First-principles data

Formula  Space group  Case  Method  Remark  Result  measured
Ag_Si in CoSi2(111) (Si termination, depth 1.5 Å)  -  Ag does not stay on-site when relaxed  RPBE on rescaled rev-vdW-DF2 geometries  the same calculation in rev-vdW-DF2 missed its lab check on pure metals; the thin clean slab is slightly more stable with its upper planes slid  formation energy of substitutional Ag on the Si site (referenced to the elemental solids) 1.28 eV; energy of segregation from the corresponding site 6.1 Å deep to this site (negative if favorable) -0.92 eV  -
the reaction C2H4* + O* → CH2CH* + OH* on Mo(111)  -  -  optB88-vdW//rev-vdW-DF2  the same calculation in rev-vdW-DF2 missed its lab check  E_act vs. separately adsorbed reactants 1.17 eV  -
reaction Ru(tmm)(CO)3(g) + 5/2 HCHO(g) → Ru(s) + 2 C2H4(g) + 11/2 CO(g) + 3/2 H2(g)  -  tmm: trimethylenemethane  optB88-vdW//rev-vdW-DF2  this method missed its lab check, putting depositions too far uphill  electronic reaction energy ΔE_r 3.51 eV; Δ_rG at 200 °C, p_i = 1 bar for every gas -0.79 eV; Δ_rG at 300 °C, p_i = 1 bar for every gas -1.58 eV; Δ_rG at 400 °C, p_i = 1 bar for every gas -2.36 eV  -
gaseous CHF2CF2CH2F⁺  -  doublet, cation of: 1,1,2,2,3-pentafluoropropane  ωB97X-D3(BJ)  -  minimum C-F bond length 1.289 Å; longest C–F bond length 1.360 Å; minimum C-H bond length 1.092 Å; longest C–H bond length 1.100 Å; shortest C–C bond distance 1.521 Å; C-C bond length (max.) 2.050 Å  -
Zr  P63/mmc  Pd replacing Zr at the I_2 fault, (0001) plane,  r2SCAN meta-GGA  -  distance between palladium and its closest atom, for Pd on the site nearest the fault plane 3.1 Å; nearest-neighbor distance of Pd far from the fault 3.094 Å; relaxation volume Ω_rel in the bulk-like region distant from the fault -11.9 Å3  -
a-SiO2 with an OH site density of 4.1 sites/nm²  -  reaction O-H* + Hf(NEtMe)4 → O-Hf(NEtMe)3* + HNEtMe (with further changes of bonds; Hf(NEtMe)4 = tetrakis(ethylmethylamido)hafnium), lateral cell area: 1.45 nm²  ωB97M-V//r²SCAN+rVV10  not checked against measurements; one patch of a glass that a learned potential made; other bonds change too; the slab has a lower form  reaction energy with the products still adsorbed, referenced to the separated reactants -3.53 eV; reaction energy between isolated reactants and isolated products -2.01 eV; desorption energy of the gaseous by-product 1.51 eV  -
CuCl2(s)  C2/m  etch reaction CuCl2(s) + HCOOH(g) → CuCl(HCOO)(g) + HCl(g)  rev-vdW-DF2//r²SCAN+rVV10  only r2SCAN+rVV10 has a lab check's verdict  overall reaction energy per removed atom 1.77 eV  -
amorphous Ga-Zn oxide (Ga:Zn = 1:2)  -  O atom (neighbours Ga at 1.87 Å (which has 4 O), Zn at 1.97 Å (4 O), Zn at 2.02 Å (4 O), Zn at 2.05 Å (4 O); 3.07 Å from the defect) at an O vacancy holding one H (charge +1; as H on metal; the missing O was bonded to 4 Zn; nearest metals Zn at 1.8 Å, Zn at 2.0 Å, Zn at 2.5 Å, Zn at 3.0 Å and Ga at 3.0 Å)  r2SCAN meta-GGA  such values missed their lab check; a learned potential made the glass  C_Q (e²qQ/h) of ¹⁷O 1.99 MHz; asymmetry η_Q of the quadrupole coupling tensor 0.24  -
Al3Zr  I4/mmm  (112) surface, outer planes as cut: AlZr/Al2/AlZr/Al2 at depths of 0.0/0.7/1.4/2.1 Å, axes: 4.0 × 4.0 × 17.3 Å  rev-vdW-DF2  not checked against measurements  work function φ 4.29 eV  Al3Zr (phase not stated): work function 3.31 eV (1400 K, approximate)
clean tantalum (110) surface  -  ordered monolayer of the carboxylic acid C9H18O2 (R-COOH → RCOO* + ½ H2, R = octyl), 3.72 molecules/nm², 2 per cell  r²SCAN+rVV10 on rev-vdW-DF2 geometries  not checked against measurements  work function of the bare surface 5.01 eV  -
amorphous In-Zn oxide (In:Zn = 1:3)  -  O atom (bonded to 1 In and 4 Zn; 3.29 Å from the defect) at an O vacancy holding one H (charge +1; as H on metal; the missing O was bonded to 1 In and 3 Zn; nearest metals Zn at 1.9 Å, In at 2.1 Å, Zn at 2.3 Å, Zn at 2.8 Å and Zn at 3.2 Å)  LAK on r²SCAN geometries  such values missed their lab check; a learned potential made the glass  C_Q (e²qQ/h) of ¹⁷O 1.82 MHz  -
CpAl(CH3CH(CH2)CH3)2 on Al/Ni-terminated NiAl(110)  -  -  r²SCAN+rVV10//rev-vdW-DF2  the same calculation in rev-vdW-DF2 missed its lab check on binding energies; some starts fell apart, so it may be short-lived  Gibbs free energy change on adsorption (harmonic) at 200 °C and 10 Pa 0.15 eV; Gibbs free energy change on adsorption (harmonic) at 300 °C and 10 Pa 0.46 eV; Gibbs free energy change on adsorption (harmonic) at 400 °C and 10 Pa 0.76 eV  -
CCHCH2CCCH2CH2CO(ads) on Ir(211)  -  -  rev-vdW-DF2  this method missed its lab check  E_f [CH4(g)/H2O(g)/H2(g) reference] 6.42 eV  -
single Pd adatom at an A-type step on Pd(111)  -  -  transition-state theory on RPBE with PBEsol's prefactor  the same calculation in r2SCAN+rVV10 missed its lab check on barriers; the slab's magnetism may be an artefact  Γ_edge per path for hops along the step foot at 25 °C 590000 s⁻¹; Γ_edge per path for hops along the step foot at 100 °C 1.3e+07 s⁻¹; Γ_edge per path for hops along the step foot at 250 °C 4.8e+08 s⁻¹; Γ_edge per path for hops along the step foot at 400 °C 3.5e+09 s⁻¹  -
Ge dangling bond back-bonded to three Si atoms near the SiO2/relaxed Si0.75Ge0.25(001) interface  -  0.5 Å into the Si0.75Ge0.25 from interface 2, total charge 0, reaction: Ge• + H2 → Ge-H + H  r2SCAN meta-GGA  one path at one site in one model; the released atom ends up bonded, not free; the same calculation in HSE06 missed its lab check  transition-state energy relative to the isolated neutral dangling bond and gas-phase H2 0.96 eV; final-state energy on the reaction path, measured from the unreacted neutral dangling bond and isolated H2 0.08 eV; reaction energy at infinite separation of reactants and products 1.35 eV  -
bare TiN(100)  -  (1-ethyl-1,4-cyclohexadiene)(ethylbenzene)ruthenium adsorbed, 1.16 nm² cell, gas at 10 Pa  transition-state theory on optB88-vdW//r²SCAN+rVV10  not checked against measurements; a lower, reacted state exists; crowded by its periodic images  log10 of the fractional coverage of physisorbed or chemisorbed intact molecules in equilibrium with the gas at 250 °C, not counting reactions -2.1  -